First-principles data

formula & symmetry & theory & result \\
\hline
MoNi$_{5}$ & P-62m & r²SCAN & mean Bader charge on molybdenum atoms 0.77 e; mean Bader charge on nickel atoms -0.15 e \\
Co$_{2}$NbGa & Fm-3m & r²SCAN & mean Bader charge on cobalt atoms -0.55 e; mean Bader charge on niobium atoms 1.10 e; mean Bader charge on gallium atoms 0.00 e \\
CaPdPt$_{2}$Si$_{2}$ & P-3m1 & r²SCAN & mean Bader charge on calcium atoms 1.47 e; mean Bader charge on palladium atoms -0.15 e; mean Bader charge on platinum atoms -1.63 e; mean Bader charge on silicon atoms 0.97 e \\
LaIr$_{4}$In$_{6}$ & I-42m & r²SCAN & mean Bader charge on lanthanum atoms 1.54 e; mean Bader charge on iridium atoms -1.16 e; mean Bader charge on indium atoms 0.52 e \\
TaNbPt$_{2}$ & Cmmm & r²SCAN & mean Bader charge on tantalum atoms 1.18 e; mean Bader charge on niobium atoms 1.12 e; mean Bader charge on platinum atoms -1.15 e \\
Mg$_{2}$Ir$_{2}$Al & P4/mbm & r²SCAN & mean Bader charge on magnesium atoms 1.60 e; mean Bader charge on iridium atoms -2.56 e; mean Bader charge on aluminum atoms 1.93 e \\
Na3Cd2PdO6 & C2/m & r²SCAN & mean Bader charge on sodium atoms 0.87 e; mean Bader charge on cadmium atoms 1.26 e; mean Bader charge on palladium atoms 1.51 e; mean Bader charge on oxygen atoms -1.10 e \\
La4Pd3Au & Pmm2 & r²SCAN & mean Bader charge on lanthanum atoms 1.41 e; mean Bader charge on palladium atoms -1.38 e; mean Bader charge on gold atoms -1.49 e \\